{"formula": "monoclinic hafnium(IV) oxide", "sg": "P2_1/c", "case": "Ru-for-Hf substitution, charge +1, spin 3/2, about C1 symmetry, nucleus: O with 1 Ru at 1.87 Å and 2 Hf at 2.13 to 2.20 Å, 1.87 Å from the atom with the most spin", "xc": "PBEsol on HSE06 geometries", "¹⁷O A_iso [MHz]": -3.15, "anisotropic ¹⁷O hyperfine coupling constant b (A∥ = a + 2b) [MHz]": 6.39, "¹⁷O quadrupole coupling constant [MHz]": -3.99, "N↑ − N↓ in the atom's Voronoi cell [electrons]": 0.235}
{"formula": "alpha-quartz silicon(IV) oxide", "case": "oxygen divacancy, charge -1, spin 1/2, about C2 symmetry, nucleus: O with 2 Si at 1.62 Å, 6.03 Å from the atom with the most spin, mean of 2 alike", "xc": "DD-PBE0 on HSE06 geometries", "¹⁷O A_iso [MHz]": -3.12, "anisotropic ¹⁷O hyperfine coupling constant b (A∥ = a + 2b) [MHz]": -0.15, "¹⁷O quadrupole coupling constant [MHz]": -5.65, "N↑ − N↓ in the atom's Voronoi cell [electrons]": 0.001}